Simulation summary

We ran HSE06-D3(BJ)//r2SCAN+rVV10 on the etch step SF4(g) → F (on 1 Cu) + SF3 (on 1 O), with the surface's Cu-Cu, Cu-Cu, Cu-Cu, Cu-Cu and Cu-Cu formed, and Cu-Cu, Cu-Cu, Cu-Cu, Cu-Cu and Cu-Cu parted (SF4 breaking its S-F bond) on adsorbate-free Cu₂O(111) (1.24 nm² cell) (remark: the reference surface relaxed to a lower form; the surface is metastable, as it has a lower form) and found that its calculated pre-reaction bandgap of the thin slab with surface states is 2.01 eV, its slab valence band maximum (VBM) including surface states, relative to vacuum, before reaction is -5.66 eV, its pre-reaction lowest unoccupied energy level of the slab with respect to vacuum is -3.64 eV and its calculated bandgap of the thin slab with surface states in the adsorbed-product configuration is 2.01 eV.
When the reaction GaCl3(g) + H* → GaCl2* + HCl(g) (exchange with a surface group; the two bonds swap partners) at a surface Sn atom next to Ge on Ge(001)-(2×1)-H surface (2.56 nm² cell) is calculated with transition-state theory on HSE06-D3(BJ)//r2SCAN+rVV10 (remark: not checked against measurements), the log10 r (r in s⁻¹ per free site), from the gas phase at 1 Torr and 300 °C is 1.1, the log10 r (r in s⁻¹ per free site), from the gas phase at 1 Torr and 400 °C is 1.3, the log10 r (r in s⁻¹ per free site), from the gas phase at 1 Torr and 500 °C is 1.4, the common logarithm of the rate constant in s⁻¹ for the adsorbed reactant to cross the barrier at 300 °C is 3.8, the common logarithm of the rate constant in s⁻¹ for the adsorbed reactant to cross the barrier at 400 °C is 5.2 and the common logarithm of the rate constant in s⁻¹ for the adsorbed reactant to cross the barrier at 500 °C is 6.3.
We ran HSE06 on the hydrogen interstitial (H_i) in the vicinity of the SiO₂–4H-SiC(112̄0) interface (0.1 Å into the amorphous SiO2 from interface 1, bonded to 1 C at charge +1, bonded to 2 Si at charge -1) (remark: one site in one model; shallow levels aren't counted; its depth differs with its charge) and found that its stable charge state in the p-type limit (EF at the top of the 4H-SiC valence band) is 1 e and its equilibrium defect charge with EF aligned to the bottom of the conduction band of 4H-SiC is -1 e.
When Pt on the Ga site in Ga₃AlP₄ [#215] (an ordered alloy) is calculated with DD-RSH-CAM, the spectral width of the emission at room temperature (e⁻ capture, initial q = 0) is 0.26 eV.
We ran transition-state theory with Eckart tunneling on r2SCAN-D4//ωB97X-D3(BJ) on the gas-phase reaction of Rh(Me-amd)(CO)₂ with CH₃CH₂I by oxidative addition to form Rh(Me-amd)(C₂H₅)I(CO)₂ (Me-amd: N,N'-dimethylacetamidinate) (remark: the same calculation in ωB97M-V missed its lab check on rates; may be far slower at low pressure; backside and radical paths weren't searched) and found that its common logarithm of the high-pressure limiting rate coefficient in cm³ molecule⁻¹ s⁻¹ at 100 °C is -34.5, its common logarithm of the high-pressure limiting rate coefficient in cm³ molecule⁻¹ s⁻¹ at 200 °C is -30.5, its common logarithm of the high-pressure limiting rate coefficient in cm³ molecule⁻¹ s⁻¹ at 300 °C is -27.9 and its common logarithm of the high-pressure limiting rate coefficient in cm³ molecule⁻¹ s⁻¹ at 400 °C is -26.0.
When a shorted capacitor of tetragonal (P4mm) PbZr0.5Ti0.5O3 (001) between TiN(001) electrodes (16 cation planes thick, ending in (Zr,Ti)O2 below and PbO above, ordered alloy, rock-salt TiN strained to fit the film, abrupt single-domain model, polarized toward the top interface, planes counted from the interface that the polarization points away from) is calculated with r2SCAN+rVV10 (remark: not checked against measurements; the electrode is strained by up to 5.5%), the mean Bader charge per cation in cation plane 13 is 2.45 e, the mean Bader charge per cation in cation plane 14 is 1.39 e, the mean Bader charge per cation in cation plane 15 is 2.46 e and the mean Bader charge per cation in cation plane 16 is 0.79 e.
When the polar Pca2₁ phase of Hf₀.₅Zr₀.₅O₂ with 6.25 cat.% Al and 6.25 cat.% Ta ((001) film at -2% biaxial strain, one quasi-random Hf14Zr14Al2Ta2O64 cell, lowest unconstrained path found for polarization reversal in 32 formula units) is calculated with r2SCAN (remark: not checked against measurements; the path passes a structure below both polar states), the barrier height for polarization switching is 37.0 meV per formula unit.
When an O atom (neighbours Ga at 1.93 Å (which has 4 O), In at 2.11 Å (5 O), In at 2.21 Å (6 O), In at 2.24 Å (6 O)) in amorphous In-Ga-O with In:Ga = 3:1 (defect-free, quenched sample 5) is calculated with r2SCAN ΔSCF (remark: not checked against measurements; a learned potential made the glass), the ΔBE(O 1s) relative to the O mean in the defect-free film is 0.75 eV.
We ran PBEsol on HSE06 geometries on Ir on the Ga site in GaAs (charge +1, spin 1/2, about C3v symmetry, nucleus: Ir with 4 As at 2.38 to 2.40 Å, part of the defect and with the most spin) (remark: transition-metal guests' couplings missed their lab check; sensitive to the k-mesh; much of the isotropic part may be the PAW potential's error; the PAW potential made test molecules' isotropic parts too large; the orbital term is left out, and may be large; the isotropic part lacks core polarization) and found that its Fermi contact hyperfine coupling of ¹⁹³Ir is -8.68 MHz.
We ran r2SCAN-D4//ωB97X-D3(BJ) on the gas-phase dissociative electron attachment e⁻ + NbCl4(OiPr) → NbCl3(OiPr)⁻ + Cl (remark: not checked against measurements) and found that its Eth (thermochemical, 0 K) is 1.77 eV.
When a polar o-phase (Pca21) ZrO₂ (100) film with 6 layers of metal ions and vacuum on both sides (polar axis c, 1×2 cell, bare, doped with 2 Sc for Zr and 1 O vacancy per 51 Å² cell, dopants in the middle layers) is calculated with PBEsol on r2SCAN+rVV10 geometries (remark: not checked against measurements; includes a rearrangement of a face), the ΔE_sol for host + bixbyite Sc₂O₃ → Sc-doped host + monoclinic ZrO₂ is 0.505 eV per Sc and the vacuum-level step change abs(ΔE_vac(doped) − ΔE_vac(undoped)) is 0.18 eV.
When SiI₃OCH₃* on Si-terminated HfSi(210) (cell axes b < c < a) is calculated with rev-vdW-DF2 (remark: an adsorbate has partly split; some starts fell apart, so it may be short-lived), the ΔE_ZPE,ads is -0.03 eV, the net charge of the adsorbed species by Bader analysis is -0.95 e, the work function shift on adsorption at 1 adsorbate per 1.07 nm² is 0.07 eV and the highest-frequency harmonic mode of the adsorbate is 3026 cm^-1.
We ran r2SCAN+rVV10 on a 6-atom Pd cluster on bare CoSi2(111), ending in a Si-Co-Si trilayer (lowest form found, unreacted with the surface) (remark: this method missed its lab check; a larger cell may hold a lower, longer shape; the flat form isn't level) and found that its binding energy per atom relative to isolated adatoms (positive = bound) is -0.47 eV, its E_(N−1) + E1 − EN (adsorbed clusters and isolated adatom) is -0.73 eV, its per-atom atomization energy of the supported cluster, to free atoms and the bare surface is 4.96 eV and its energy required to break up into separate 3- and 3-atom clusters on the surface is 1.04 eV.
When a C atom (bonded to 3 H and N; C-N 1.46 Å; one of 4 alike) of intact adsorbed Hf(NMe2)4 on hydroxylated wz-ZnO(0001) (5.6 μ-OH nm⁻²) (coverage 0.92 per nm²) is calculated with r2SCAN+rVV10 (remark: the slab has an unscreened polarization field; a bond of the surface opens), the minimum C–H bond length is 1.09 angstrom, the longest C-H bond distance is 1.11 angstrom and the z − z(top heavy atom of the adsorbate-free surface) is 1.3 angstrom.
We ran r2SCAN on S trapped at a vacancy of Al in RhAl [Pm-3m] (S next to 8 Rh and 5 Al, including the vacancy's formation, S taken from H2S with release of H2, removed Al referred to the pure element) (remark: not checked against measurements) and found that its E_sol (no ZPE) is 4.53 eV and its E_sol (with ZPE) is 4.44 eV.
We ran rev-vdW-DF2 on the band of the O-H stretch of OH bonded to Hf (the highest in wavenumber of 3 such; one mode per cell) at the reacting site before the step Hf-O-H* + ZnEt2 → Hf-O-ZnEt* + C2H6 (earlier: HfCl4 binds at O-H and loses Cl as HCl, then H2O replaces the grafted group's Cl with OH, releasing HCl (three times)) on Q³ α-cristobalite SiO₂(101) surface (4.9 SiOH nm⁻²) (1.6 nm² cell) (remark: not checked against measurements) and found that its surface-normal component of the infrared intensity per cell is 99 km/mol.
When an ordered monolayer of the alkyne C6H10 (R-C≡CH → RCC* + ½ H2, R = butyl) on uncoated RuAl(110) substrate is calculated with rev-vdW-DF2 (remark: not checked against measurements; r2SCAN+rVV10's magnetism here may be an artefact; a small difference, which magnifies errors), the differential reaction energy per molecule from 3.19 to 3.99 molecules/nm² (negative = favorable) is -3.0 eV and the differential reaction energy per molecule from 3.99 to 5.32 molecules/nm² (negative = favorable) is -1.8 eV.
When the reaction 2 Ni(iPr-dad)2(g) + 6 Al(CH3)3(g) → Ni2Al3(s) + 3 AlH(CH3)2(g) + 12 CH3CCH(g) + 8 HCN(g) + 41/2 H2(g) (iPr-dad: 1,4-diisopropyl-1,4-diazabutadiene) is calculated with RPBE//rev-vdW-DF2 (remark: this method missed its lab check, putting depositions too far uphill), the reaction energy from total electronic energies is 36.06 eV, the free energy change of the reaction at 200 °C, 1 bar of each gas is 6.15 eV, the free energy change of the reaction at 300 °C, 1 bar of each gas is 1.11 eV and the free energy change of the reaction at 400 °C, 1 bar of each gas is -3.97 eV.
When a Ga atom (neighbours O at 1.88, 1.89 and 1.90 Å; nearest metal Ga at 3.03 Å; 2.27 Å from the defect) with the most spin in its sphere at an O vacancy holding one H (charge 0; as H on metal; the missing O was bonded to 3 Ga; nearest metals Ga at 1.9 Å, Ga at 2.1 Å, Ga at 2.3 Å, Ga at 3.1 Å and Ga at 3.1 Å) in non-crystalline Ga₂O₃ is calculated with HSE06 on r2SCAN geometries (remark: a learned potential made the glass; this form is never the stable one in HSE06), the s contribution to the local spin moment in the PAW sphere is 0.191 electrons, the p spin population ρp inside the atom's PAW sphere is 0.097 electrons and the d-orbital spin population in the atom's PAW sphere is 0.011 electrons.
When a Cl atom (bonded to Al, and to Zr of the surface) of intact adsorbed AlMe2Cl on clean (1̄11)-oriented monoclinic ZrO₂ surface (coverage 0.75 per nm²) is calculated with PBEsol ΔSCF on r2SCAN+rVV10 geometries (remark: not checked against measurements), the Cl 2p3/2 CLS relative to Cl bonded to Al in gas-phase dimethylaluminium chloride is -1.28 eV.
When Ca on the Sn site in rutile SnO₂ (charge +1, spin 3/2, about Cs symmetry, nucleus: Ca with 6 O at 2.16 to 2.36 Å, part of the defect, 2.29 Å from the atom with the most spin) is calculated with DD-PBE0 on HSE06 geometries (remark: the ground state is unsure; the isotropic part lacks core polarization), the isotropic hyperfine coupling constant a_iso of ⁴³Ca is 2.91 MHz and the anisotropic ⁴³Ca hyperfine constant b (A∥ = a + 2b) is -0.09 MHz.
When a surface N atom (bonded to 5 Ti, and to Al of the adsorbate; level with the adsorbate-free surface's top heavy atom) beside intact adsorbed AlHMe2 on bare TiN (100) substrate (coverage 0.86 per nm²) is calculated with PBEsol ΔSCF on r2SCAN+rVV10 geometries (remark: its lab check passed, but had no case like this), the N 1s core-level binding energy relative to EF (calibrated against one experimental peak) is 397.36 eV and the N 1s BE shift from the substrate signal is -0.08 eV.
We ran LAK on r2SCAN geometries on an O atom (bonded to 1 In and 2 Ga at 1.78 to 2.05 Å) in amorphous In-Ga-O with In:Ga = 1:2 (defect-free, quenched sample 7) (remark: such values missed their lab check; a learned potential made the glass) and found that its ¹⁷O NMR quadrupolar coupling parameter C_Q is 4.46 MHz.
We ran r2SCAN on interstitial O in V2AlC [P63/mmc] (most stable site, O next to 3 Al and 2 V) and found that its Bader charge on O is -1.77 e and its O Bader volume is 11.2 Å^3.
We ran harmonic transition-state theory on r2SCAN+rVV10//rev-vdW-DF2 on the Si₂Cl₆* → 2 SiCl₃* reaction on the silicon-terminated (111) surface of the C54 polymorph of TiSi₂ carrying 3.7 CH₃CH(CH₃)O nm⁻² (1.36 nm² cell) (remark: the same calculation in rev-vdW-DF2 missed its lab check on clean surfaces' barriers; the surface itself rearranges; the barrier may be too high, as the path starts above the reactants' lowest state; the layer rearranges into a higher form than its reference, and a lower one may exist; only an estimate, as no saddle converged; may be too fast, as any rise to the separated fragments isn't counted) and found that its log10 of the forward rate constant in s⁻¹ at 200 °C is -8.8, its log10 of the forward rate constant in s⁻¹ at 300 °C is -5.1 and its log10 of the forward rate constant in s⁻¹ at 400 °C is -2.4.
When a Ge substitutional in W [#223] (the lowest of the inequivalent sites) is calculated with PBEsol on r2SCAN geometries (remark: not checked against measurements), the dissolution energy of Ge, referenced to bulk Ge is 0.66 eV.
When an O atom (bonded to 2 In and 2 Zn; 2.66 Å from the defect) at interstitial H (charge -1; as H on metal; nearest metals In at 1.9 Å, In at 2.0 Å, In at 2.9 Å, Zn at 3.1 Å and Zn at 3.4 Å) in amorphous In-Zn oxide (In:Zn = 5:1) is calculated with r2SCAN (remark: not checked against measurements; a learned potential made the glass; usually not the lowest form at this charge; without the cell's charged background, about 0.2 eV higher per unit of positive charge; with the core hole its sign may differ), the initial-state contribution to the O 1s binding energy shift from the average over O atoms in the defect-free film is 0.37 eV and the O 1s binding energy shift without final-state effects, relative to the same atom in the absence of the defect is -0.23 eV.
When the reaction Zn(TMEDA)* + 2 F* → ZnF2(TMEDA)(g) (TMEDA = tetramethylethylenediamine) at the added Zn atom (originally bonded to 5 F) on ZnF₂(110) with a single ZnF₂ unit added (1.65 nm² cell) is calculated with ωB97M-V//r2SCAN+rVV10 (remark: not checked against measurements), the desorption energy of the volatile etch product is 3.07 eV.
When Ir(100) with adsorbed NHNH is calculated with rev-vdW-DF2, the shortest N–Ir bond length between adsorbate and surface is 2.08 angstrom, the N–H bond length in the adsorbate is 1.03 angstrom and the d_N–N of the adsorbed species is 1.45 angstrom.
We ran HSE06 on isolated Cl adatom on an unsupported SnO monolayer (remark: one charge is never the lowest in HSE06 (negative U); such values missed their lab check) and found that its ε(+/0) − Ev is 1.95 eV, its Ec − ε(+/0) is 2.04 eV, its (+1/0) transition level referenced to vacuum is -4.15 eV, its ε(0/-) − Ev is 1.33 eV, its Ec − ε(0/-) is 2.66 eV and its (0/-1) transition level referenced to vacuum is -4.77 eV.
When an O atom (bonded to 3 Ga and 1 Zn; 2.73 Å from the defect) at interstitial H (charge -1; as H on metal; nearest metals Ga at 1.7 Å, Ga at 1.9 Å, Ga at 2.7 Å, Ga at 3.3 Å and Ga at 3.4 Å) in amorphous Ga-Zn oxide (Ga:Zn = 5:1) is calculated with LAK on r2SCAN geometries (remark: such values missed their lab check; a learned potential made the glass; usually not the lowest form at this charge), the ¹⁷O NMR quadrupolar coupling parameter C_Q is 3.31 MHz.
We ran RPBE//r2SCAN+rVV10 on the removal of one surface atom as CCl2(g) on initially unpassivated, dimerized diamond (100) in the symmetric (2×1) structure, after adsorbing 15.8 chlorine atoms per nm² (1.01 nm² cell) (remark: not checked against measurements; a rebuilt layer, which a real surface needn't reach; an upper bound; r2SCAN+rVV10's magnetism here may be an artefact) and found that its energy of removal at the most favourable site found, using surface ligands where any are needed is 4.11 eV.